Simulation summary

rhombohedral Cs₄RbCuSb₂ [No. 166]
functional: r2SCAN
volume: 44.4 Å³/atom

tetragonal BaPb₃SeS₃ [No. 139]
functional: PBEsol
energy of formation: -0.92 eV/atom